[DFT (PBEsol)] Nb2SN in No. 194: bulk modulus B0 = 170 GPa
[SevenNet-l3i5+D3(BJ) (machine-learned potential)] ZrSn3SSe7 in No. 156: bulk modulus B0 = 30 GPa
[DFT (PBEsol)] Ga2Al2As3Sb in No. 160: bulk modulus B0 = 64 GPa
[DFT (PBEsol)] LiZrPtIn in P4/nmm: bulk modulus B0 = 101 GPa
[DFT (PBEsol)] SbGaO2Se in No. 99: bulk modulus B0 = 105 GPa
[MACE-MPA-0 (machine-learned potential)] Ta3Fe5 in R32: bulk modulus B0 = 181 GPa
[EAM (force field)] TaCu5Au4 in C2/m: bulk modulus B0 = 130 GPa
[SevenNet-l3i5 (machine-learned potential)] Au2GaAl2 in Cmc21 (remark: doubtful: it relaxed to a cell whose proportions differ from the given one's by over 8%): bulk modulus B0 = 73 GPa
[DFT (PBEsol)] La2CoPtC in P4/mmm: bulk modulus B0 = 113 GPa
[PET-MAD-S 1.6 (machine-learned potential)] BiSbO4 in Cmmm: bulk modulus B0 = 150 GPa
[PET-OMat-S (machine-learned potential)] Fe3Mn in No. 10: bulk modulus B0 = 172 GPa
[BLYP] MgHf3N4 in No. 221: bulk modulus B0 = 233 GPa